First-principles data

When a neutral F interstitial (Fᵢ) in PbMnTeO₆ (P312, no. 149) (27-atom host supercell) is calculated with optB86b-vdW+U (remark: not the ground state; doubtful: the moment doesn't fit the electron count, so bands are partly filled on this k-mesh), the calculated widest gap in the density of states around E_F is 1.006 eV and the calculated E_LUMO − E_HOMO is 0.000 eV. When As substituting for Se (site 3 of 3) in Hf3Sn2S7Se3 (P3m1) (1 in 9) is calculated with HSE06+D3(BJ), the calculated widest gap in the density of states around E_F is 0.501 eV and the calculated E_LUMO − E_HOMO is 0.000 eV. When a nanosheet of HfS₂Cl₂ is calculated with r2SCAN, the calculated widest gap in the density of states around E_F is 2.188 eV and the calculated E_LUMO − E_HOMO is 2.188 eV. When a neutral S interstitial (Sᵢ) in CdBeSSe (P3m1, no. 156) (36-atom host supercell) is calculated with mBJ, the calculated widest gap in the density of states around E_F is 2.134 eV and the calculated E_LUMO − E_HOMO is 2.134 eV. When substitutional P on the Si site (P_Si) (site 6 of 14) in ordered Ge₀.₁₂₅Si₀.₈₇₅ (P1, no. 1) (sublattice concentration 1/28) is calculated with vdW-DF3-opt1, the calculated widest gap in the density of states around E_F is 0.452 eV and the calculated E_LUMO − E_HOMO is 0.000 eV. When ZnCd₅Se₅Te (P3, no. 143) is calculated with HSE06, the calculated widest gap in the density of states around E_F is 1.503 eV and the calculated E_LUMO − E_HOMO is 1.503 eV. As measured, CdI2 (phase not stated) has a band gap of 3.48 eV. We ran HISS on CdI2 (P-3m1) and found that its calculated widest gap in the density of states around E_F is 3.577 eV and its calculated E_LUMO − E_HOMO is 3.577 eV. When Au₂BaO₂ (Fddd, no. 70) is calculated with r²SCAN0, the calculated widest gap in the density of states around E_F is 3.510 eV and the calculated E_LUMO − E_HOMO is 3.510 eV. When CuBSe2 (Pna21) is calculated with HSE06, the calculated widest gap in the density of states around E_F is 2.633 eV and the calculated E_LUMO − E_HOMO is 2.633 eV. We ran HSE06 on a sheet of Zr2TiSe6 and found that its calculated widest gap in the density of states around E_F is 0.911 eV and its calculated E_LUMO − E_HOMO is 0.911 eV. We ran PBEsol on NiSr₄O₆ (R3̄c, no. 167) and found that its calculated widest gap in the density of states around E_F is 2.141 eV and its calculated E_LUMO − E_HOMO is 1.075 eV. When a neutral Br-site vacancy (V_Br) in TaOCl₂Br (C2/m, no. 12) (30-atom host supercell) is calculated with rVV10, the calculated widest gap in the density of states around E_F is 1.787 eV and the calculated E_LUMO − E_HOMO is 0.483 eV. When SnPb₄STe₄ (C2/m, no. 12) is calculated with HSE12, the calculated widest gap in the density of states around E_F is 0.909 eV and the calculated E_LUMO − E_HOMO is 0.909 eV. When NiCu₂SiO₅ (C2/m, no. 12) is calculated with HSE06, the calculated widest gap in the density of states around E_F is 3.058 eV, the calculated E_LUMO − E_HOMO is 3.058 eV and the maximum atom-resolved spin moment is 1.753 μ_B. When substitutional Na on the Mg site (Na_Mg) (site 2 of 2) in BiMgO₃ (R3, no. 146) (sublattice concentration 1/8) is calculated with DD-r²SCANH (remark: doubtful), the calculated widest gap in the density of states around E_F is 1.653 eV. When a nanosheet of VSe₂ is calculated with HISS, the calculated widest gap in the density of states around E_F is 1.498 eV, the calculated E_LUMO − E_HOMO is 1.498 eV and the maximum atom-resolved spin moment is 1.313 μ_B.